Calculated properties

- CsLi₂Bi (space group R-3m, #166): r2SCAN meta-GGA cell volume per atom 34.4 A^3/atom